DFT results

| compound | space group | functional | average distance from Zn to its 4 nearest neighbors [angstrom] |
|---|---|---|---|
| orthorhombic Rb3Li3Zn2CdS6 | F222 | hybrid DFT (HSE06) | 2.391 |